First-principles data

| formula | space group | case | method | result | measured |
|---|---|---|---|---|---|
| titanium niobium carbide TiNbC | P3m1, #156 | 1:1 superlattice | DFT (r2SCAN) | density 6.246 g/cm³; mean distance to the nearest neighbour 2.153 Å; lattice constant a 3.083 Å; lattice constant c 4.934 Å; mean distance from Ti to its 3 nearest neighbours 2.135 Å; mean distance from Nb to its 3 nearest neighbours 2.187 Å | - |
| ordered HfSnS₃.₅Te₀.₅ | Cm, #8 | - | r2SCAN+D3(BJ) | density 5.429 g/cm³; mean distance to the nearest neighbour 2.558 Å; lattice constant a 25.34 Å; lattice constant b 3.639 Å; lattice constant c 6.482 Å; β of the conventional cell 104.4 ° | - |
| YZrCoNiAl | Pmm2 | 2 + 2 superlattice | DFT (r2SCAN) | density 6.290 g/cm³; mean distance to the nearest neighbour 2.565 Å; lattice constant a 4.069 Å; lattice constant b 5.304 Å; lattice constant c 15.89 Å; mean distance from Co to its 10 nearest neighbours 2.718 Å | - |
| CdSiO₃ | Pm3̄m, #221 | - | hybrid DFT (HSE06) | density 6.862 g/cm³; mean distance to the nearest neighbour 1.935 Å; lattice constant a 3.573 Å; mean distance from Cd to its 12 nearest neighbours 2.527 Å | CdSiO3 (P21/c): density 4.928 g/cm³ |
| Ga₂TeSSe | Cc, #9 | - | hybrid DFT (HSE06) | density 4.292 g/cm³; mean distance to the nearest neighbour 2.390 Å; lattice constant a 10.40 Å; lattice constant b 9.915 Å; lattice constant c 7.287 Å; β of the conventional cell 128.9 ° | - |
| Hf-Ir-Rh compound Hf₄Ir₃Rh₃ | Cmme, #67 | 2:2 superlattice | DFT (r2SCAN) | density 15.90 g/cm³; mean distance to the nearest neighbour 2.695 Å; lattice constant a 4.668 Å; lattice constant b 15.34 Å; lattice constant c 9.336 Å; mean distance from Rh to its 14 nearest neighbours 2.980 Å | - |
| SnPbTe2 | P4/mmm | 1 + 1 superlattice | hybrid DFT (HSE06) | density 7.222 g/cm³; mean distance to the nearest neighbour 3.220 Å; lattice constant a 4.555 Å; lattice constant c 6.441 Å; mean distance from Pb to its 6 nearest neighbours 3.221 Å; mean distance from Sn to its 6 nearest neighbours 3.221 Å | - |
| TiNbMoRu₄Ag | P4mm, #99 | 2:2 superlattice | DFT (r2SCAN) | density 10.30 g/cm³; mean distance to the nearest neighbour 2.664 Å; lattice constant a 4.373 Å; lattice constant c 12.63 Å; mean distance from Nb to its 8 nearest neighbours 2.706 Å; mean distance from Ti to its 8 nearest neighbours 2.690 Å | - |
| K2BiSbS2Te2 | P21/m | 2 + 2 superlattice | DFT (PBEsol) | density 4.969 g/cm³; mean distance to the nearest neighbour 2.928 Å; lattice constant a 8.091 Å; lattice constant b 4.271 Å; lattice constant c 14.50 Å; β of the conventional cell 103.8 ° | - |
| V-Pd compound V₂Pd | P4/nmm, #129 | - | DFT (r2SCAN) | density 8.324 g/cm³; mean distance to the nearest neighbour 2.573 Å; lattice constant a 2.982 Å; lattice constant c 9.345 Å; mean distance from V to its 14 nearest neighbours 2.762 Å | - |
| ZnIn₂GeP₄ | I4̄2m, #121 | - | hybrid DFT (HSE06) | density 4.467 g/cm³; mean distance to the nearest neighbour 2.403 Å; lattice constant a 5.683 Å; lattice constant c 11.31 Å; mean distance from P to its 4 nearest neighbours 2.460 Å | - |
| Sr₂Li₂BiSbTe₆ | Pm, #6 | 1:1 superlattice | hybrid DFT (HSE06) | density 5.491 g/cm³; mean distance to the nearest neighbour 2.954 Å; lattice constant a 9.246 Å; lattice constant b 4.453 Å; lattice constant c 9.719 Å; β of the conventional cell 103.7 ° | - |